DFT results

According to PET-OMAD-S (machine-learned potential), WVSi4 [P4/mmm] (remark: without LO-TO splitting) has a highest phonon wavenumber at q = 0 (without LO–TO splitting) of 422 cm⁻¹.

At the DFT (LDA) level, cubic Li2MgPb [Fm-3m, No. 225] (remark: without LO-TO splitting) shows a highest phonon wavenumber at q = 0 (without LO–TO splitting) of 323 cm⁻¹.

At the PET-OMAD-S (machine-learned potential) level, rhombohedral BiScAl2N4 [R-3m, No. 166] (remark: without LO-TO splitting) shows a highest phonon wavenumber at q = 0 (without LO–TO splitting) of 667 cm⁻¹.

At the PET-OMAD-S (machine-learned potential) level, tetragonal Ca2ZnN2 [I4/mmm, No. 139] (remark: without LO-TO splitting) shows a highest phonon wavenumber at q = 0 (without LO–TO splitting) of 671 cm⁻¹.

According to DFT-PBEsol, CdGeN2 [R-3m] (remark: without LO-TO splitting) has a highest phonon wavenumber at q = 0 (without LO–TO splitting) of 595 cm⁻¹.

According to PET-OMAD-S (machine-learned potential), trigonal MgCdBeS3 [P3m1, No. 156] (remark: without LO-TO splitting) has a highest phonon wavenumber at q = 0 (without LO–TO splitting) of 583 cm⁻¹.

According to PET-OMat-S (machine-learned potential), tetragonal CoAl3 [P4/mmm, No. 123] (remark: without LO-TO splitting) has a highest phonon wavenumber at q = 0 (without LO–TO splitting) of 296 cm⁻¹.

According to DFT-PBEsol, trigonal Zr2VCN2 [P3m1, No. 156] (remark: without LO-TO splitting) has a highest phonon wavenumber at q = 0 (without LO–TO splitting) of 616 cm⁻¹.